Calculated properties

Formula; Space group; System; Functional; Electron affinity χ [eV]
MgO2Zn (11-20) surface; R3m; 6.5 Å thick layer; PBE+D3(BJ); 3.08